DFT results

1. 4H-silicon carbide, nickel interstitial defect, polytype 4H, defect charge +1, total spin 1/2, point group close to Cs: DD-PBE0 on HSE06 geometries total net spin on carbon atoms 0.43 electrons, total net spin on nickel atoms 0.52 electrons, total net spin on silicon atoms 0.06 electrons